Calculated properties

According to PET-MAD-S 1.6 (machine-learned potential), NbWGaC in Pm, No. 6 has a VRH shear modulus G of 101.8 GPa, a Hill Young's modulus E_H of 260.5 GPa, a ν (Hill average) of 0.279, a longitudinal sound speed in the polycrystalline material of 5.532 km s⁻¹, a polycrystalline transverse sound velocity of 3.063 km s⁻¹ and a Debye temperature derived from elastic moduli of 424.5 K.
According to vdW-DF2, Sr4CrFeO6 in C2/m, No. 12 ([001] axis strained by +1.6%, remaining dimensions unchanged) (remark: doubtful) has an energy relative to the unstrained structure of 3.732 meV/atom and a tension-positive uniaxial stress of 1.131 GPa.